DFT results

[DFT (r2SCAN)] MgBiAsO4 [No. 8]: avg. distance from Bi to its 3 NNs = 2.139 Å, avg. distance from As to its 3 NNs = 1.922 Å